Simulation summary

r2SCAN gives monoclinic Ca2Pd2Zn (space group C2/m, No. 12) a lattice constant a of 7.118 Å, a lattice constant b of 8.762 Å, a lattice constant c of 4.226 Å, a density of 5.607 g/cm³, a mean distance to the nearest neighbour of 2.752 Å and a mean distance from Zn to its 4 nearest neighbours of 2.572 Å. r2SCAN predicts that rhombohedral Ge4S3Te (space group R3m, No. 160) has a density of 4.219 g/cm³, a mean distance to the nearest neighbour of 2.449 Å, a lattice constant a of 4.793 Å, a lattice constant c of 30.52 Å and a mean distance from the Ge site to its 4 nearest neighbours of 2.689 Å.